Simulation summary

1. the reaction SiCl(CH3)2* → Si(CH3)2* + Cl* on Co(0001): harmonic transition-state theory on r2SCAN+rVV10//rev-vdW-DF2 (remark: the same calculation in rev-vdW-DF2 missed its lab check on barriers) log10 k_fwd (s⁻¹) at 200 °C 12.6, log10 k_fwd (s⁻¹) at 300 °C 12.6, log10 k_fwd (s⁻¹) at 400 °C 12.5, log10 of the reverse rate constant in s⁻¹ at 300 °C, per site at unit coverages 7.7
2. the reactant complex of the gas-phase addition MoO2Cl2 + HCHO → Mo(HCOO)(OH)Cl2, singlet: ωB97M-V//ωB97X-D3(BJ) (remark: not checked against measurements) enthalpy change from the free reactants at 298 K -33.3 kJ mol⁻¹
3. gaseous PbF2, name: lead difluoride: binary-encounter-Bethe (BEB) theory on Hartree-Fock orbitals with an ωB97M-V threshold (remark: not checked against measurements; too low, as an outer core shell is left out) total electron-impact ionization cross section at 12 eV 0.0260 Å², total electron-impact ionization cross section at 15 eV 0.262 Å², total electron-impact ionization cross section at 20 eV 1.24 Å², total electron-impact ionization cross section at 30 eV 2.94 Å², total electron-impact ionization cross section at 50 eV 4.53 Å², total electron-impact ionization cross section at 70 eV 5.11 Å²
4. non-crystalline HfO2 carrying 6.7 OH per nm² of surface, F atom (bonded to Hf; accepting an H bond from O) of intact adsorbed HfF4, 0.84 nm⁻² coverage: r2SCAN+rVV10 (remark: one small patch, and a learned potential made the glass) F–Hf bond length 1.95 Å, H···acceptor distance of the hydrogen bond accepted from O 1.81 Å, z coordinate relative to the highest non-hydrogen atom of the slab without adsorbate 0.0 Å